Compound, Symmetry, Method, Result
La6Sb3Se2S, C2/m, HSE03, density of states within about 0.4 eV of the Fermi energy 0.368 states/eV per atom; ΔE_mix vs. P4/mmm La2SbSe and P4/mmm La2SbS -1.014 meV atom⁻¹
Nb5VAl2, I4/mmm, HSE03, density of states within about 0.4 eV of the Fermi energy 0.577 states/eV per atom; Voigt–Reuss–Hill shear modulus 47.92 GPa; modulus of elasticity (Hill average) 131.1 GPa; highest Γ-point phonon frequency of the simulation cell 320.9 cm-1; ΔE_mix vs. P4/mmm V3Al and P4/mmm Nb3Al 22.60 meV atom⁻¹; isotropic Poisson ratio (VRH) 0.367
TaIr2Cu, Immm, optB88-vdW, density of states within about 0.4 eV of the Fermi energy 0.539 states/eV per atom
LaHgHfAs3, P2_1/m, DFT (r2SCAN), density of states within about 0.4 eV of the Fermi energy 0.223 states/eV per atom